DFT results

With r2SCAN+rVV10, we obtain for the etch step (*Ge)GeF3 + F(g) → *Ge• + GeF4(g) (F• breaking the last Ge-Ge back bond; once the site has reacted with 2 HF) on Ge(100)-(2×1):H with one H on each dimer atom (1.28 nm² cell) (remark: this method missed its lab check on barriers; a barrierless path may exist; its electronic state is in doubt; semilocal DFT tends to lower or remove radicals' barriers) an activation barrier (from the start of the path) of 0.36 eV, a transition-state energy (relative to the separated reactants) of -2.86 eV, a reverse barrier (from the adsorbed products) of 0.10 eV and an overall barrier (largest rise from any state to a later one, desorption included) of 0.65 eV.
With DFT-PBEsol, we obtain for the band of the C-H stretch of CH3 bonded to Al and Ru (the higher in wavenumber of 2 such; one mode per cell) at the reacting site after the step AlMe3 → AlMe2* + Me* on Ru(0001) with a (2×2) O adlayer at quarter-monolayer coverage in hcp hollows (1.0 nm² cell) (remark: such values missed their lab check in r2SCAN+rVV10; the product may have lower forms) a harmonic wavenumber of 2927 cm-1.
Calculations on an isolated slab with 6 metal-atom layers built from bulk P21/c ZrO₂ in the (1̄11) orientation (bare, doped with 1 Mg for Zr and 1 O vacancy per 44 Å² cell, dopants in the outermost cation layer) with LDA on r2SCAN+rVV10 geometries (remark: not checked against measurements) yield a solution energy (taking up rock-salt MgO and giving off monoclinic ZrO2) of 0.350 eV per Mg and a change on doping in the vacuum-level step (face near the dopants minus far face) of -0.24 eV.
With DFT-r2SCAN, we obtain for a beryllium interstitial defect in CoSi₂ (cobalt disilicide) (Fm3̄m, no. 225) (remark: not checked against measurements) a solution energy (against bulk Be) of 0.66 eV.
Calculations on an O atom (bonded to 1 In and 2 Ga; to 2 In and 1 Ga without the defect; 3.50 Å from the defect) at interstitial H (charge -1; as a hydroxyl; nearest metals In at 2.6 Å, In at 2.6 Å, Ga at 2.8 Å, Ga at 2.9 Å and In at 2.9 Å) in amorphous InGaO_x (In/Ga = 2/1) with DFT-r2SCAN (remark: such values missed their lab check; a learned potential made the glass; it may ionize in a larger cell; metals trap two of the electrons, and in HSE06 such forms are almost never as stable as charge +1; includes a lasting rearrangement of the glass) yield a quadrupole coupling C_Q of ¹⁷O of 4.75 MHz and a field-gradient asymmetry η of 0.49.
With harmonic transition-state theory on optB88-vdW//rev-vdW-DF2, we obtain for the reaction Si3H8* → SiH3SiHSiH3* + H* on Si-terminated IrSi(011) (axes b < a < c) precovered with 4.4 PF3 per nm² (1.57 nm² cell) (remark: the same calculation in rev-vdW-DF2 missed its lab check on clean surfaces' barriers; an adsorbate has partly split) a log10 of the backward rate constant in s⁻¹ (300 °C, per site at unit coverages) of -2.0.
Calculations on tungsten-doped c-SrTiO₃ (Pm-3m) (W on 12.5% of Ti sites, 2.1×10²¹ W atoms per cm³) (periodic array of neutral dopants, at the undoped r2SCAN lattice, no spin-orbit coupling) with DFT-r2SCAN (remark: not checked against measurements) yield a Fermi level above the conduction band edge (undoped host with as many electrons in rigid bands) of 0.347 eV and a density of states at the Fermi level (undoped host with as many electrons in rigid bands) of 1.7e+22 per eV per cm³.
Calculations on the band of the symmetric Zn-O stretch of O bonded to Al and two Zn (one mode per cell) at the reacting site after the step AlMe2* → AlMe* + Me* (earlier: AlMe3 monomer dissociates at its bond to Me) on bare amorphous InGaZnO₄ (1.2 nm² cell) with DFT-PBEsol (remark: such values missed their lab check in r2SCAN+rVV10; one small patch, and a learned potential made the glass; the product may have lower forms; less sure, as it couples to atoms that were held) yield a harmonic wavenumber of 373 cm-1.